Calculated properties

- CsKAgSb [P2_1/m], Sb_i (q = 0) center, 32-atom supercell: HSE06 theoretical largest energy gap near the Fermi level 0.620 eV, net magnetic moment of the simulation cell (spin only) 1 Bohr magnetons, largest single-site spin moment (m_max) 0.222 Bohr magnetons